Simulation summary

When KInTe2 (I4/mcm) (biaxially strained by +4.5% in the (110) plane) is calculated with GLLB-SC, the calculated band gap is 1.95 eV.